DFT results

a mean-field microkinetic model on RPBE//rev-vdW-DF2 (worse than guessing on published processes) gives thermal Mo ALD on Mo(110) with MoF6 as precursor and AlH3(N(CH3)3) as co-reactant (doses: 10 Pa for 2 s then 100 Pa for 10 s, with 5 s purges) (remark: this model missed its lab check; some by-products' volatility is assumed; saturation is unsure, as dense layers rebuild the surface; the cycles deposit an excess of the co-reactant's metal, off the film's composition, with solid Mo2C favoured; the co-reactant alone keeps depositing its own metal) a net Mo growth per cycle (300 °C) of 14 atoms/nm² and a net Mo growth per cycle (400 °C) of 15 atoms/nm².